- bare WC(0001), ending in W, ordered monolayer of the thiol C10H5F17S (R-SH → RS* + ½ H2, R = 1H,1H,2H,2H-perfluorodecyl): BEEF-vdW on rev-vdW-DF2 geometries (remark: not checked against measurements; a small difference, which magnifies errors) reaction energy per added molecule (on going from 2.28 to 2.73 per nm², negative if favourable) -3.3 eV, reaction energy per added molecule (on going from 2.73 to 3.42 per nm², negative if favourable) -2.6 eV
- 2-atom Nb cluster on clean TiSi2(001) in the C54 structure, lowest-energy motif found, surface reactions not excluded: r2SCAN+rVV10 (remark: this method missed its lab check; may include a change of the surface itself; it reacts with the surface, and a lower structure may well be missing; the thin slab distorts; the surface is metastable, as it has a lower form) binding energy per atom against isolated adatoms (positive if bound) -1.92 eV, energy per atom relative to the bulk metal -0.01 eV, binding energy per atom against free atoms (positive if bound) 6.77 eV
- aqueous-phase reaction between SiH2F(SiH3) and S(O)2(OH)(OOH) forming SiH2F(OSiH3) and H2SO4, 1 molar in pure water, molecules treated as undissociated, explicit solvent omitted: ωB97M-V/SMD//B3LYP-D4 (remark: checked against only a few measurements) Gibbs energy of reaction at 25 °C -558.0 kJ/mol, electronic energy of reaction -565.0 kJ/mol
- distorted form of the adsorbate-free c-TaN(100) surface, Cl atom (bonded to W, and to Ta of the surface; Cl-W 2.51 Å, Cl-surface Ta 2.46 Å; one of 2 alike) of intact adsorbed WCl5, adsorbate coverage of 0.65 per nm²: RPBE ΔSCF on r2SCAN+rVV10 geometries (remark: its lab check passed, but had no case like this; the thin slab distorts; the surface is metastable, as it has a lower form; the slab is probably too thin, so it may be 0.4 eV off) core-level Cl 2p3/2 binding energy (from the Fermi level, calibrated to one measured line) 199.26 eV
- the reaction CH3CH(CH3)NH* → CH3CH(CH3)N* + H* on Al-terminated NiAl(100): harmonic transition-state theory on RPBE//rev-vdW-DF2 log10 of the forward rate constant in s⁻¹ (200 °C) 1.8, log10 of the forward rate constant in s⁻¹ (300 °C) 3.9, log10 of the forward rate constant in s⁻¹ (400 °C) 5.3, log10 of the backward rate constant in s⁻¹ (300 °C, per site at unit coverages) 5.0
- ZnTe (F-43m), vacancy of Zn, in its lowest form at each charge: hybrid DFT (HSE06) (remark: the spin is unsure; not checked against measurements) change in formation energy at a hydrostatic volume change of -1.5% (charge 0) -3 meV, change in formation energy at a hydrostatic volume change of +1.5% (charge 0) -12 meV, change in formation energy at -2% biaxial strain in the (001) plane in the most favourable orientation (charge 0) -151 meV, change in formation energy at +2% biaxial strain in the (001) plane in the most favourable orientation (charge 0) -92 meV, change in formation energy at -1% strain under uniaxial stress along [110] in the most favourable orientation (charge 0) -60 meV, change in formation energy at +1% strain under uniaxial stress along [110] in the most favourable orientation (charge 0) -20 meV
- clean monoclinic HfO2(-111) slab, surface Hf atom (bonded to 6 O, and to N of the adsorbate; 1.1 Å below the adsorbate-free surface's top heavy atom) beside intact adsorbed NF3, adsorbate coverage of 0.76 per nm²: PBEsol ΔSCF on r2SCAN+rVV10 geometries (remark: its lab check passed, but had no case like this; at best metastable, as a reacted form is lower; less sure for a transition metal in a compound) core-level Hf 4f7/2 binding-energy shift (relative to the substrate's own line) 0.24 eV
- amorphous Ga-Zn-O with Ga:Zn = 1:1, O atom (neighbours Ga at 1.79 Å (which has 4 O), Zn at 1.92 Å (4 O), Zn at 1.97 Å (4 O); 2.52 Å from the defect) at an O vacancy holding one H (charge -1; as H on metal; the missing O was bonded to 2 Ga and 1 Zn; nearest metals Ga at 1.2 Å, Ga at 1.8 Å, Zn at 2.1 Å, Ga at 3.4 Å and Ga at 3.7 Å): DFT (r2SCAN) (remark: such values missed their lab check; a learned potential made the glass; metals trap two of the electrons; the sign means little, as η is near 1) quadrupole coupling C_Q of ¹⁷O -6.30 MHz, field-gradient asymmetry η 0.95
- CH3O adsorbed on Ir(111) precovered with 2.5 Me-amd per nm², 1.61 nm² cell, Me-amd: N,N'-dimethylacetamidinate: RPBE//rev-vdW-DF2 (remark: the same calculation in rev-vdW-DF2 missed its lab check on clean surfaces; the clean surface's cell may differ in width) change in adsorption energy from the clean surface (positive if weaker) 0.10 eV
- gas-phase transition state for the protolysis MoOCl3 + CH3CH(CH3)OH → MoO(CH3CH(CH3)O)Cl2 + HCl, reaction path with spin multiplicity 2: ωB97X-D3(BJ) magnitude of the imaginary frequency 266 cm-1, total Hirshfeld charge on the first reactant's atoms -0.01 e, net spin population on the first reactant's atoms 0.95
- regular As-As bond with 2 added F atoms near the Al2O3/As-terminated In0.5Ga0.5As(001) interface, In0.5Ga0.5As side of interface 2 with Al2O3 (lower In0.5Ga0.5As(001) face, As-terminated), distance 1.2 Å: hybrid DFT (HSE06) (remark: one site in one model; shallow levels aren't counted; the passivant doesn't stay bonded at the defect; includes a wider rearrangement of the stack) stable charge with the Fermi level at the VBM of In0.5Ga0.5As 0.00 e, stable charge with the Fermi level at the CBM of In0.5Ga0.5As -2 e
- 4H-SiC (P63mc), C on Si's site next to a vacancy of Si, on the hexagonal site of Si and the quasi-cubic site of Si, net spin 3 μB at charge -1 and 2 μB at charge -2: hybrid DFT (HSE06) (remark: the spin is unsure; from an extrapolated curve; such barriers missed their lab check, and real ones can be far lower) classical capture barrier from the configuration-coordinate curves (electron capture at charge -1) 0.20 eV
- AlP (F-43m), in shear on (111) along [11-2], other stresses relaxed: DFT (r2SCAN) true shear stress (at 42% shear strain) 8.00 GPa, true shear stress (at 45.5% shear strain) 7.99 GPa, true shear stress (at 49% shear strain) 7.60 GPa
- the reaction Ti(N(CH3)2)3(Cp)* → Ti(CH3NCH2)(N(CH3)2)2(Cp)* + H* on N/Ti-terminated TiN(100): rev-vdW-DF2 (remark: this method missed its lab check; the barrier may be too low, as DFT didn't follow the whole path) activation barrier from the adsorbed reactant 0.83 eV, energy of the transition state relative to the gas-phase reactant -0.21 eV
- amorphous indium gallium zinc oxide with an atomic ratio of In:Ga:Zn = 1:4:1, O atom (bonded to 1 In and 2 Ga; 2.80 Å from the defect) at an O vacancy holding two H (charge 0; as two H on metals; the missing O was bonded to 1 In, 1 Ga and 1 Zn; nearest metals Ga at 1.7 Å, Zn at 2.1 Å, In at 2.3 Å, Ga at 3.3 Å and Ga at 3.7 Å): DFT (r2SCAN) (remark: such values missed their lab check; a learned potential made the glass) quadrupole coupling C_Q of ¹⁷O 4.85 MHz, field-gradient asymmetry η 0.51
- chlorine substituted on a Si site at the CSL interface between C54-type TiSi2(001) and bcc Ta(110), 1 solute atom per 1.18 nm², 6:15 surface cell match, 10.7° rotation, Ta strained by 1.6% and 0.2%, a < b < c setting: DFT (r2SCAN) (remark: not checked against measurements; an idealized interface, with no sites tried inside the Ta) segregation energy from a substitutional site in bulk TiSi2 (negative if bound) (most stable site) -1.03 eV
- tetragonal strontium titanate, Os substitutional on Ti, charge +2, spin 1, about C1 symmetry, nucleus: O with 1 Os at 1.87 Å, 1 Ti at 2.15 Å and 2 Sr at 2.72 to 2.73 Å, 1.87 Å from the atom with the most spin, mean of 2 alike: r2SCAN on HSE06 geometries (remark: some of the distortion may be the host's own; in a test radical the isotropic part was over 25% off the all-electron value) isotropic ¹⁷O hyperfine coupling a -5.78 MHz, axial ¹⁷O hyperfine coupling b (A∥ = a + 2b) -9.02 MHz
- Pb-doped Si3Ge (P-4m2, 6.25% of Ge sites substituted, 7.5×10²⁰ cm⁻³), ordered alloy supercell, periodic charge-neutral doping, pristine r2SCAN lattice constants, SOC not included: TASK on r2SCAN geometries (remark: not checked against measurements) dopant scattering potential for electrons (rms matrix element times cell volume, between states 0.57 Å⁻¹ apart and 0.21 eV from the band edge) 26 eV Å³
- I adatom on C-precovered, Al-terminated Al3Ti(110) (10.7 C/nm²), surface cell area 1.4 nm²: r2SCAN+rVV10//rev-vdW-DF2 (remark: the same calculation in rev-vdW-DF2 missed its lab check on clean surfaces; the surface itself rearranges; the layer rearranges into a lower form than its reference; the layer has a lower arrangement that the search missed; may include a further rebuilding of the surface) adsorption energy (negative if bound) -3.88 eV
- pristine AlN(10-10), surface Al atom (bonded to 3 N, and to W of the adsorbate; 0.1 Å above the adsorbate-free surface's top heavy atom) beside reacted W(CO)6 (split into C6O5W (on Al and N) and O (on Al)), adsorbate coverage of 1.08 per nm²: r2SCAN ΔSCF on r2SCAN+rVV10 geometries (remark: its lab check passed, but had no case like this; other products may be lower) core-level Al 2p3/2 binding-energy shift (relative to the substrate's own line) 1.13 eV, initial-state part of the Al 2p3/2 shift (relative to the substrate's own line) 1.39 eV, final-state (screening) part of the Al 2p3/2 shift (relative to the substrate's own line) -0.26 eV
- clean Si(001)-2×1, with its top layer of As, neutral In atom on Si's site, 2.36 nm² cell: r2SCAN+rVV10 (remark: this method missed its lab check) segregation energy from the ninth atomic layer to the second atomic layer (negative if favourable) -0.88 eV, segregation energy from the ninth atomic layer to the third atomic layer (between the dimer rows) (negative if favourable) -0.56 eV, segregation energy from the ninth atomic layer to the fourth atomic layer (between the dimer rows) (negative if favourable) -0.33 eV, segregation energy from the ninth atomic layer to the fourth atomic layer (under a dimer row) (negative if favourable) 0.28 eV, segregation energy from the ninth atomic layer to the sixth atomic layer (negative if favourable) -0.04 eV
- Ge(111), with one H on each top Ge atom, ordered monolayer of the alkene C20H40 (Ge-H* + R-CH=CH2 → Ge-CH2CH2R*, R = octadecyl), 3.61 molecules per nm², 1 per cell: BEEF-vdW on rev-vdW-DF2 geometries (remark: not checked against measurements) reaction energy per molecule (from the uncoated surface and the gas, negative if favourable) -2.24 eV
- amorphous InGaZnO4 of low density (5.24 g/cm³), O atom (of a hydroxyl; neighbours Zn at 1.91 Å (which has 3 O), Zn at 1.95 Å (4 O); H at 0.968 Å; 0.97 Å from the defect) at interstitial H (charge +1; as a hydroxyl; nearest metals Zn at 2.5 Å, Zn at 2.6 Å, Ga at 3.3 Å, Zn at 3.4 Å and In at 3.4 Å), 1 eV broadening, energy scale calibrated to ZnO's measured peak: r2SCAN with half a core hole (remark: not checked against measurements; a learned potential made the glass; includes a lasting rearrangement of the glass) peak cross-section of the O K-edge absorption (1st of 2 peaks) 1.29 Mb, peak cross-section of the O K-edge absorption (2nd of 2 peaks) 0.90 Mb
- dissociation of adsorbed HCHO into HCO* and H* on Rh(111) bearing 1.3 hexafluoroacetylacetonate per nm², 1.57 nm² cell, hfac: hexafluoroacetylacetonate: r2SCAN+rVV10//rev-vdW-DF2 (remark: the same calculation in rev-vdW-DF2 missed its lab check on clean surfaces' barriers; any barrier to entering the layer is left out; the slab's lower magnetic state isn't used) energy of the transition state relative to the gas-phase reactant -1.34 eV
- hydrogen-terminated silicon (110) surface (one H per topmost atom) after replacing 4.8 hydrogen atoms per square nanometer with fluorine, recoil ejection of SiF from the surface, one run with SiF recoiling as a unit at an initial 9.502 eV along the outward normal, bound to the surface by 3 Si–Si bonds, its Si starting 1.29 Å below the uppermost atom, 1.25 nm² supercell at 0 K: r2SCAN molecular dynamics magnetic moment within the SiF's atomic spheres (at 101.49 fs) 0.14 μB
- aqueous half-reaction [Cu(NH3)5(H2O)]³⁺ + e⁻ ⇌ [Cu(NH3)5]²⁺ + H2O: r2SCAN-D4/SMD//B3LYP-D4 with no outer waters and a literature proton hydration energy (remark: the same calculation in ωB97M-V/SMD missed its lab check; the method's mean absolute error on like measurements is 0.26 V) standard reduction potential vs SHE 1.60 V
- ruthenium dioxide (P42/mnm, #136), F trapped at a vacancy of O: DFT (r2SCAN) (remark: not checked against measurements; run without spin, though r2SCAN would give the crystal moments) log10 of the vacancies per host atom needed to trap half of the F (100 °C) -87.2, log10 of the vacancies per host atom needed to trap half of the F (400 °C) -48.1, log10 of the vacancies per host atom needed to trap half of the F (800 °C) -29.9
- amorphous In-Ga-Zn oxide (In:Ga:Zn = 1:2:1), Ga atom (bonded to 4 O; 3.33 Å from the defect) at interstitial H (charge -1; as a hydroxyl; nearest metals Zn at 2.3 Å, Ga at 2.6 Å, In at 2.7 Å, In at 2.7 Å and In at 2.8 Å): HSE06 on r2SCAN geometries (remark: such values missed their lab check; a learned potential made the glass; metals trap two of the electrons, and in HSE06 such forms are almost never as stable as charge +1; includes a lasting rearrangement of the glass; the sign means little, as η is near 1) quadrupole coupling C_Q of ⁷¹Ga 17.0 MHz
- MoP (P-6m2), B trapped at a vacancy of Mo, B next to 3 P and 3 Mo: DFT (r2SCAN) (remark: not checked against measurements) binding energy of interstitial B to the vacancy (positive if they attract, without zero-point energy) 0.82 eV, binding energy of interstitial B to the vacancy (positive if they attract, with zero-point energy) 0.82 eV
- HZO (Pc, #7), Al–C complex (Al_Hf–C_O), polar orthorhombic phase, Hf and Zr in alternate (001) planes, charge +3, at a 3-fold site of O, C1 symmetry, atom: the defect's C, with 2 O and 1 Al as neighbours: DFT (r2SCAN) on-site force constant (stiffest axis, with all other atoms held) 57.1 eV/Å², on-site force constant (middle axis, with all other atoms held) 49.9 eV/Å², on-site force constant (softest axis, with all other atoms held) 11.8 eV/Å²
- a bilayer of PtSSe (Se-Pt-S from the bottom) on SnS2 in AbC AcB stacking, sites lettered from the bottom, anions in capitals, strained to a common lattice: optB86b-vdW (remark: not checked against measurements; sensitive to the choice of valence shells) interlayer spacing between the facing atomic planes 2.985 Å
- Ag on Mo's site in free-standing monolayer 2H-MoTe2: dielectric-dependent range-separated hybrid r2SCAN (remark: the defect holds the carrier little better than the perfect sheet does; such values missed their lab check) transition level above valence band (-1/-2) 1.86 eV, transition level below conduction band (-1/-2) 0.04 eV, transition level relative to the vacuum level (-1/-2) -3.53 eV